{"compound": "BaSrAl4O8", "space_group": "P-31m", "method": "DSH", "calculated Eg [eV]": 8.21}
{"compound": "C1 N4 Nb3 Ti2", "space_group": "P6̄m2, #187", "method": "r2SCAN", "calculated Eg [eV]": 0.00}